crystal  space group  theory  remark  result
intermetallic ScPdPtGa  F-43m  r²SCAN  -  spectral reflectance R(λ) at 450 nm 33 %; spectral reflectance R(λ) at 550 nm 42 %; spectral reflectance R(λ) at 633 nm 61 %; spectral reflectance R(λ) at 650 nm 62 %
thallium calcium thulium bromide TlCaTmBr6  P-31c  HSE  4f levels left out  theoretical lowest direct bandgap 4.90 eV; theoretical E_gap with SO coupling 4.41 eV; theoretical lowest direct energy gap with spin–orbit effects 4.49 eV
EuYF5  C2/c  r²SCAN  -  electron DOS effective mass 0.56 m_0; conduction band effective density of states N_c at room temperature 1.1e+19 cm⁻³; energy offset of the next same-spin conduction band 0.41 eV; energy of the opposite-spin conduction band minimum above the CBM 0.19 eV; DOS effective mass m*_DOS (holes) 44 m_0; VB effective density of states at room temperature 7.3e+21 cm⁻³
MgPdCuZn  F-43m  r²SCAN  metallic, and in good metals electrons carry most of the heat  bulk-to-shear modulus ratio 3.80; P-wave velocity V_P 4.53 km/s; shear-wave speed c_s 2.00 km/s; mean sound velocity v_m 2.26 km/s; Debye temperature (Θ_D) 278 K; minimum lattice thermal conductivity 0.81 W m⁻¹ K⁻¹
intermetallic Ca2Zn7  R-3m  r²SCAN  -  atomic volume 17.9 Å³/atom
cadmium oxide Cd3O2  Cc  r2SCAN shifted to the HSE06 gap  -  refractive index n (λ → ∞) 2.89; electronic contribution to the dielectric constant 8.36; refractive index n (λ = 589 nm) 3.55; birefringence in the long-wavelength limit 0.482; birefringence at a wavelength of 589 nm 0.796; threshold energy for direct absorption of 1 per micrometer 1.62 eV
strontium platinum gold antimonide Sr2Pt4AuSb3  P-4m2  r²SCAN  -  wavelength of the reflectance dip 720 nm; reflectance at the dip 48 %
lithium tin selenide Li4Sn3Se8  R-3m  r²SCAN  -  atomic volume 23.6 Å³/atom